{"formula": "YZn₂", "sg": "P6̄2m", "xc": "DFT (LDA)", "V/N [Å³/atom]": 17.8}
{"formula": "PbCaF₄", "sg": "I4₁/amd", "xc": "PET-MAD-S 1.6 (machine-learned potential)", "remark": "without LO-TO splitting", "highest phonon wavenumber at q = 0 (without LO–TO splitting) [cm-1]": 353}
{"formula": "Sr₂Si₃GeO₁₀", "sg": "P1̄", "xc": "PBEsol+D3", "CBM effective mass [m0]": 0.50}
{"formula": "GaAl₄Sb₃As₂", "sg": "R3m", "xc": "DFT-HSE06", "V/N [Å³/atom]": 26.8}
{"formula": "GaAl₅P₅As", "sg": "Cm", "case": "pressure: 2 GPa", "xc": "DFT-r2SCAN", "maximum first-shell Al–neighbour separation r_max [angstrom]": 2.417, "relative volume variation [%]": -2.162}
{"formula": "SrYGa₄", "sg": "I4̄m2", "xc": "DFT-PBEsol", "bulk modulus B_0 [GPa]": 64}
{"formula": "Mg2La2Ag2SiGe3", "sg": "C2", "xc": "DFT-PBEsol", "average DOS within approximately ±0.4 eV of the Fermi level [states/eV per atom]": 0.436, "shear modulus (VRH average) [GPa]": 35.79, "Young's modulus (Voigt–Reuss–Hill average) [GPa]": 93.09, "highest Γ-point phonon frequency of the simulation cell [cm-1]": 348.2, "mixing energy relative to MgLaAgSi₂ and MgLaAgGe₂ in the I4̄m2 structure [meV/atom]": 1.175, "Poisson's ratio from the Hill-averaged bulk and shear moduli": 0.301}
{"formula": "Ag₂GaBO₄", "sg": "I4̄", "case": "biaxially strained by +1.5% in the (001) plane", "xc": "DFT-r2SCAN", "lowest q = 0 optical phonon frequency ν_opt (minus sign if imaginary) [cm-1]": 64.99}